Computed values

hydroxylated α-Al2O3(0001) (15.3 bridging OH/nm²), band of the bend of OH bonded to two Al (mixed with the bend of OH bonded to two Al and Hf; the higher in wavenumber of 2 such; 5 modes per cell) at the reacting site after the step O-H* + HfI4 → O-HfI3* + HI, 1.4 nm² cell | r²SCAN+rVV10 (remark: not checked against measurements; the product may have lower forms) | infrared intensity (per cell, field normal to the surface): 38 km/mol
H-terminated Si(100)-(2×1) (one H per dimer atom), band of the umbrella of CH3 bonded to N (3 modes per cell) at the reacting site after the step Si-H* + Hf(NEtMe)4 → Si-Hf(NEtMe)3* + HNEtMe, 1.2 nm² cell | PBEsol (remark: not checked against measurements; the product may have lower forms) | infrared intensity (per cell, field normal to the surface): 3.7 km/mol